Compound & Space group & Case & Theory & Remark & DOS near E$_F$ (about ±0.4 eV) [states/eV per atom] \\
\hline
rhombohedral CdLi$_{2}$SiGe$_{2}$ & R3m & neutral germanium antisite on the silicon site, 24-atom supercell & RPBE & - & 0.222 \\
ordered W$_{0.875}$Mo$_{0.125}$ & Pm$\bar{3}$, No. 200 & - & DFT (PBE) & - & 0.436 \\
rock-salt titanium mononitride & Fm$\bar{3}$m, No. 225 & - & WC & - & 0.394 \\
ordered Hf$_{0.75}$Ti$_{0.25}$C & Cmmm, No. 65 & substitutional niobium on the hafnium site (site 2 of 2), 8.33% Nb substitution & DFT (PBE) & - & 0.165 \\
hexagonal tungsten mononitride & P$\bar{6}$m2, No. 187 & substitutional antimony on the tungsten site, 25% Sb substitution & DFT (PBE) & - & 0.362 \\
Li15Si4 & I-43d & As substituting for Si, 1 in 8 & DFT (PBEsol) & doubtful & 0.192 \\
TiTaSi$_4$ & F222, No. 22 & substitutional zirconium on the tantalum site, 25% Zr substitution & DFT (PBEsol) & - & 0.264 \\
LiB2C4 & Cmmm & N substituting for B, 1 in 8 & DFT (PBE) & - & 0.102 \\